First-principles data

When gaseous Zn(C8H14NO)2 (C8H14NO has SMILES CCCN=C(C)C=C(C)[O-]) (from the crystal with space group C2, 2 formula units per primitive cell) is calculated with rev-vdW-DF2, the lowest harmonic vibrational frequency is 18 cm-1.
When gaseous Cu(hfac)2 (from the crystal with space group P-1, 1 formula unit per primitive cell) is calculated with rev-vdW-DF2, the lowest harmonic vibrational frequency is 4 cm-1.
When gaseous Cu(C14H28N3OS)2 (C14H28N3OS has SMILES CC(C)N(C(=O)N=C([S-])N(C(C)C)C(C)C)C(C)C) (from the crystal with space group P-1, 1 formula unit per primitive cell) is calculated with rev-vdW-DF2, the lowest harmonic vibrational frequency is 3 cm-1.